DFT results

| crystal | system | functional | remark | result |
|---|---|---|---|---|
| reaction Zn(Me-amd)* → Zn* + Me-amd* on Co(0001) | Me-amd: N,N'-dimethylacetamidinate | harmonic transition-state theory on optB88-vdW//rev-vdW-DF2 | the same calculation in rev-vdW-DF2 missed its lab check on barriers; the saddle has no imaginary mode on a rigid slab | lg(k$_{fwd}$/s⁻¹) at 200 °C 10.5; lg(k$_{fwd}$/s⁻¹) at 300 °C 10.6; lg(k$_{fwd}$/s⁻¹) at 400 °C 10.7; log10 of the site-normalized backward rate constant in s⁻¹ at unit coverages, 300 °C 6.9 |
| reaction IrO(EtCp)* → IrO* + (EtCp)* on Ir(111) | - | harmonic transition-state theory on rev-vdW-DF2 | this method missed its lab check on barriers; an adsorbate's ring lies on the surface, and has nearly left its metal; a much lower path may exist; DFT didn't follow the whole path | lg(k$_{fwd}$/s⁻¹) at 200 °C 1.2; lg(k$_{fwd}$/s⁻¹) at 300 °C 3.1; lg(k$_{fwd}$/s⁻¹) at 400 °C 4.5 |
| elementary step *SiCl$_{2}$N(CH$_{3}$)$_{2}$ → *SiClN(CH$_{3}$)$_{2}$ + *Cl over Sc/Si-terminated ScSi(010) (lattice parameters ordered c < a < b) | - | harmonic transition-state theory on rev-vdW-DF2 | this method missed its lab check on barriers; the saddle has no imaginary mode on a rigid slab | lg(k$_{fwd}$/s⁻¹) at 200 °C 12.4; lg(k$_{fwd}$/s⁻¹) at 300 °C 12.4; lg(k$_{fwd}$/s⁻¹) at 400 °C 12.4; log10 of the site-normalized backward rate constant in s⁻¹ at unit coverages, 300 °C 7.6 |
| surface step CH$_{3}$OH* + O* → CH$_{3}$O* + OH* on an Ru(0001) slab carrying 5.9 preadsorbed O atoms per nm² | cell cross-section 1.02 nm^2 | harmonic transition-state theory on rev-vdW-DF2 | this method missed its lab check on clean surfaces' barriers | log10 of the forward rate constant in s⁻¹ at 200 °C, per site at unit coverages 10.2; log10 of the forward rate constant in s⁻¹ at 300 °C, per site at unit coverages 10.7; log10 of the forward rate constant in s⁻¹ at 400 °C, per site at unit coverages 11.0; log10 of the site-normalized backward rate constant in s⁻¹ at unit coverages, 300 °C 12.7 |
| the reaction SiH3SiH2* → SiH3* + SiH2* on Si-terminated IrSi(011) (axes b < a < c) precovered with 10.2 F per nm² | 1.57 nm² cell | harmonic transition-state theory on rev-vdW-DF2 | this method missed its lab check on clean surfaces' barriers; the surface itself rearranges; the layer rearranges into a lower form than its reference; an adsorbed state may be short-lived; the layer has a lower arrangement that the search missed; counts from the reactant's rearranged layer; the top may be too high, as its layer is in a higher form than the reactant's; the search may have missed a lower arrangement of the layer; may include a further rebuilding of the surface; the barrier may be far too high, as the top wasn't joined to the reactant; no saddle, as the path falls straight to the products | lg(k$_{fwd}$/s⁻¹) at 200 °C -5.2; lg(k$_{fwd}$/s⁻¹) at 300 °C -2.3; lg(k$_{fwd}$/s⁻¹) at 400 °C -0.3 |
| the reaction CH3CH2OH* → CH2CH2OH* + H* on Mo(110) precovered with 2.3 (EtCp) per nm² | 1.75 nm² cell | harmonic transition-state theory on optB88-vdW//rev-vdW-DF2 | the same calculation in rev-vdW-DF2 missed its lab check on clean surfaces' barriers | lg(k$_{fwd}$/s⁻¹) at 200 °C 2.8; lg(k$_{fwd}$/s⁻¹) at 300 °C 4.2; lg(k$_{fwd}$/s⁻¹) at 400 °C 5.3; log10 of the site-normalized backward rate constant in s⁻¹ at unit coverages, 300 °C 4.9; log10 of the reactive sticking probability at 300 °C, assuming no blocking by the layer -6.9 |
| reaction Cu(P(CH3)3)(acac)* → Cu(acac)* + P(CH3)3* on Al/Cu-terminated θ-CuAl2(101) | acac: acetylacetonate | harmonic transition-state theory on rev-vdW-DF2 | this method missed its lab check on barriers | lg(k$_{fwd}$/s⁻¹) at 200 °C 10.1; lg(k$_{fwd}$/s⁻¹) at 300 °C 10.5; lg(k$_{fwd}$/s⁻¹) at 400 °C 10.9; log10 of the site-normalized backward rate constant in s⁻¹ at unit coverages, 300 °C 5.2; log10 of the reactive sticking probability at 300 °C 0.0 |
| reaction TiCpCl3* → TiCl3* + (Cp)* on Al-terminated Al3Ti(110) precovered with 17.1 Al per nm² | cell cross-section 1.4 nm^2 | harmonic transition-state theory on rev-vdW-DF2 | this method missed its lab check on clean surfaces' barriers; the barrier may be too high, as the path starts above the reactants' lowest state; DFT didn't follow the whole path; may be too fast, as any rise to the separated fragments isn't counted | lg(k$_{fwd}$/s⁻¹) at 200 °C -0.5; lg(k$_{fwd}$/s⁻¹) at 300 °C 1.9; lg(k$_{fwd}$/s⁻¹) at 400 °C 3.6; log10 of the reactive sticking probability at 300 °C -8.5 |
| dissociation of adsorbed Al(N(CH$_{3}$)$_{3}$) into adsorbed Al and adsorbed N(CH$_{3}$)$_{3}$ on the Al-terminated NiAl(100) surface | - | harmonic transition-state theory on rev-vdW-DF2 | this method missed its lab check on barriers | lg(k$_{fwd}$/s⁻¹) at 200 °C 4.8; lg(k$_{fwd}$/s⁻¹) at 300 °C 6.4; lg(k$_{fwd}$/s⁻¹) at 400 °C 7.4; log10 of the site-normalized backward rate constant in s⁻¹ at unit coverages, 300 °C 6.9 |
| MoSi$_{2}$(112) surface reaction MoO$_{2}$Br$_{2}$* → MoOBr$_{2}$* + O* (tetragonal structure, Si-terminated slab, 12.1 at./nm² of preadsorbed O) | cell cross-section 1.24 nm^2 | harmonic transition-state theory on r2SCAN+rVV10//rev-vdW-DF2 | the same calculation in rev-vdW-DF2 missed its lab check on clean surfaces' barriers; the surface itself rearranges; the layer rearranges into a higher form than its reference, and a lower one may exist; it may split as it lands; the layer has a lower arrangement that the search missed; may include a further rebuilding of the surface; only an estimate, as no saddle converged; may be too fast, as any rise to the separated fragments isn't counted | lg(k$_{fwd}$/s⁻¹) at 200 °C 0.0; lg(k$_{fwd}$/s⁻¹) at 300 °C 2.1; lg(k$_{fwd}$/s⁻¹) at 400 °C 3.5 |
| Al(C2H5)2(Cp)* → Al(C2H5)(Cp)* + C$_{2}$H$_{5}$* on the Al/Co-terminated CoAl(110) surface | - | harmonic transition-state theory on r2SCAN+rVV10//rev-vdW-DF2 | the same calculation in rev-vdW-DF2 missed its lab check on barriers; an adsorbate's ring lies on the surface, and has nearly left its metal; the program warned about an electronic state; the slab's lower magnetic state isn't used | lg(k$_{fwd}$/s⁻¹) at 200 °C 13.0; lg(k$_{fwd}$/s⁻¹) at 300 °C 12.9; lg(k$_{fwd}$/s⁻¹) at 400 °C 12.9; log10 of the site-normalized backward rate constant in s⁻¹ at unit coverages, 300 °C 8.2 |
| the reaction SiH3CH3* → CH3* + SiH3* on Ni/Si-terminated NiSi(111) precovered with 2.6 PF3 per nm² | 1.16 nm² cell | harmonic transition-state theory on RPBE//rev-vdW-DF2 | the reactant is unbound in this method, so this means little | lg(k$_{fwd}$/s⁻¹) at 200 °C -7.5; lg(k$_{fwd}$/s⁻¹) at 300 °C -4.2; lg(k$_{fwd}$/s⁻¹) at 400 °C -1.9 |
| H$_{2}$O* dissociation to OH* + H* on CH$_{2}$CHCH$_{2}$/Rh(111) with 3.0 CH$_{2}$CHCH$_{2}$ species/nm² | cell cross-section 1.01 nm^2 | harmonic transition-state theory on rev-vdW-DF2 | this method missed its lab check on clean surfaces' barriers | lg(k$_{fwd}$/s⁻¹) at 200 °C 5.4; lg(k$_{fwd}$/s⁻¹) at 300 °C 6.5; lg(k$_{fwd}$/s⁻¹) at 400 °C 7.2; log10 of the site-normalized backward rate constant in s⁻¹ at unit coverages, 300 °C 6.6; log10 of the reactive sticking probability at 300 °C, assuming no blocking by the layer -5.1 |
| cleavage of SiH$_{4}$* into SiH$_{3}$* + H* on a Mo$_{3}$Si(110) slab terminated by Si and pre-covered by 3.0 CO per nm² | cell cross-section 1.35 nm^2 | harmonic transition-state theory on rev-vdW-DF2 | this method missed its lab check on clean surfaces' barriers | lg(k$_{fwd}$/s⁻¹) at 200 °C 11.7; lg(k$_{fwd}$/s⁻¹) at 300 °C 12.0; lg(k$_{fwd}$/s⁻¹) at 400 °C 12.2; log10 of the site-normalized backward rate constant in s⁻¹ at unit coverages, 300 °C 12.5; log10 of the reactive sticking probability at 300 °C, assuming no blocking by the layer 0.0 |
| reaction AlH(N(CH3)2)* → AlH* + N(CH3)2* on Al-terminated D023-ZrAl3(110) | - | harmonic transition-state theory on r2SCAN+rVV10//rev-vdW-DF2 | the same calculation in rev-vdW-DF2 missed its lab check on barriers | lg(k$_{fwd}$/s⁻¹) at 200 °C 4.9; lg(k$_{fwd}$/s⁻¹) at 300 °C 6.4; lg(k$_{fwd}$/s⁻¹) at 400 °C 7.5; log10 of the site-normalized backward rate constant in s⁻¹ at unit coverages, 300 °C 5.0 |
| the reaction HfNBr3* → HfBr3* + N* on Hf/N-terminated HfN(100) | - | harmonic transition-state theory on rev-vdW-DF2 | this method missed its lab check on barriers; no saddle, and the path may rise further | lg(k$_{fwd}$/s⁻¹) at 200 °C -18.4; lg(k$_{fwd}$/s⁻¹) at 300 °C -13.0; lg(k$_{fwd}$/s⁻¹) at 400 °C -9.2; log10 of the site-normalized backward rate constant in s⁻¹ at unit coverages, 300 °C 11.8 |
| loss of one Cl atom from adsorbed RuCl(CO)$_{3}$ to the Al/Ru-terminated RuAl(110) surface, leaving Ru(CO)$_{3}$* and Cl* | - | harmonic transition-state theory on rev-vdW-DF2 | this method missed its lab check on barriers | lg(k$_{fwd}$/s⁻¹) at 200 °C 9.0; lg(k$_{fwd}$/s⁻¹) at 300 °C 9.9; lg(k$_{fwd}$/s⁻¹) at 400 °C 10.5; log10 of the site-normalized backward rate constant in s⁻¹ at unit coverages, 300 °C 10.6 |
| the reaction W(cyclo[CCHCHCHCH])(Cp)* → W(Cp)* + cyclo[CCHCHCHCH]* on W(110) | - | harmonic transition-state theory on RPBE//rev-vdW-DF2 | an adsorbate's ring lies on the surface, and has nearly left its metal | lg(k$_{fwd}$/s⁻¹) at 200 °C 3.9; lg(k$_{fwd}$/s⁻¹) at 300 °C 5.5; lg(k$_{fwd}$/s⁻¹) at 400 °C 6.6 |
| the reaction TaI5* → TaI4* + I* on Al-terminated Al3Ta(110) precovered with 7.2 CH3 per nm² | 1.4 nm² cell | harmonic transition-state theory on optB88-vdW//rev-vdW-DF2 | the same calculation in rev-vdW-DF2 missed its lab check on clean surfaces' barriers; the layer has a lower arrangement that the search missed; the layer rearranges into a higher form than its reference, and a lower one may exist; only an estimate, as no saddle converged; may be too fast, as any rise to the separated fragments isn't counted | lg(k$_{fwd}$/s⁻¹) at 200 °C 9.8; lg(k$_{fwd}$/s⁻¹) at 300 °C 10.4; lg(k$_{fwd}$/s⁻¹) at 400 °C 10.7 |
| reaction CoCp2* → Co(cyclo[CCHCHCHCH])(Cp)* + H* on Co/Si-terminated CoSi(100) precovered with 1.9 (Cp) per nm² | cell cross-section 1.56 nm^2 | harmonic transition-state theory on RPBE//rev-vdW-DF2 | may be too fast, as any rise to the separated fragments isn't counted | lg(k$_{fwd}$/s⁻¹) at 200 °C 8.1; lg(k$_{fwd}$/s⁻¹) at 300 °C 8.8; lg(k$_{fwd}$/s⁻¹) at 400 °C 9.3 |
| surface reaction SiH$_{3}$N(CH$_{3}$)$_{2}$_ad → SiH$_{2}$N(CH$_{3}$)$_{2}$_ad + H_ad on Si-terminated CoSi$_{2}$(111) in the presence of 5.4 coadsorbed Co per nm² | cell cross-section 1.12 nm^2 | harmonic transition-state theory on rev-vdW-DF2 | this method missed its lab check on clean surfaces' barriers; an adsorbed state may be short-lived; it may split as it lands; no saddle was found on the path; may be too fast, as any rise to the separated fragments isn't counted | lg(k$_{fwd}$/s⁻¹) at 200 °C 13.0; lg(k$_{fwd}$/s⁻¹) at 300 °C 13.1; lg(k$_{fwd}$/s⁻¹) at 400 °C 13.1 |
| reaction ZrCpCl3* + H* → ZrCl3* + CpH* on Si-terminated ZrSi2(021) (axes c < a < b) | - | harmonic transition-state theory on r2SCAN+rVV10//rev-vdW-DF2 | the same calculation in rev-vdW-DF2 missed its lab check on barriers; the saddle is only one stage's, and another may be higher; DFT didn't follow the whole path | log10 of the forward rate constant in s⁻¹ at 200 °C, per site at unit coverages -10.0; log10 of the forward rate constant in s⁻¹ at 300 °C, per site at unit coverages -5.8; log10 of the forward rate constant in s⁻¹ at 400 °C, per site at unit coverages -2.9; log10 of the site-normalized backward rate constant in s⁻¹ at unit coverages, 300 °C -4.7 |
| the reaction Al(Me-amd)(CH3)* → Al(CH3)* + Me-amd* on Al/Cu-terminated η2-CuAl(001) (axes b < c < a) | Me-amd: N,N'-dimethylacetamidinate | harmonic transition-state theory on RPBE//rev-vdW-DF2 | the saddle has no imaginary mode on a rigid slab | lg(k$_{fwd}$/s⁻¹) at 200 °C 5.2; lg(k$_{fwd}$/s⁻¹) at 300 °C 6.7; lg(k$_{fwd}$/s⁻¹) at 400 °C 7.8; log10 of the site-normalized backward rate constant in s⁻¹ at unit coverages, 300 °C 5.1 |
| reaction TaH(NH2)Cp2* → Ta(NH2)Cp2* + H* on N-terminated ε-TaN(10-11) | - | harmonic transition-state theory on RPBE//rev-vdW-DF2 | an adsorbate's ring lies on the surface, and has nearly left its metal | lg(k$_{fwd}$/s⁻¹) at 200 °C 11.1; lg(k$_{fwd}$/s⁻¹) at 300 °C 11.6; lg(k$_{fwd}$/s⁻¹) at 400 °C 12.0 |
| the reaction Ti(C6H6)2* → Ti(C6H6)* + C6H6* on Si-terminated C49-TiSi2(021) (axes a < c < b) | - | harmonic transition-state theory on rev-vdW-DF2 | this method missed its lab check on barriers; the path may rise further; only an estimate, as no saddle converged | lg(k$_{fwd}$/s⁻¹) at 200 °C 10.3; lg(k$_{fwd}$/s⁻¹) at 300 °C 10.7; lg(k$_{fwd}$/s⁻¹) at 400 °C 10.9; log10 of the site-normalized backward rate constant in s⁻¹ at unit coverages, 300 °C -8.2; log10 of the reactive sticking probability at 300 °C -0.1 |
| surface reaction SiH$_{2}$Cl$_{2}$_ad → SiH$_{2}$Cl_ad + Cl_ad on Si-terminated NiSi$_{2}$(111) in the presence of 15.6 coadsorbed Ni per nm² | cell cross-section 1.15 nm^2 | harmonic transition-state theory on rev-vdW-DF2 | this method missed its lab check on clean surfaces' barriers; an adsorbed state may be short-lived; it may split as it lands | lg(k$_{fwd}$/s⁻¹) at 200 °C 10.2; lg(k$_{fwd}$/s⁻¹) at 300 °C 10.6; lg(k$_{fwd}$/s⁻¹) at 400 °C 10.9 |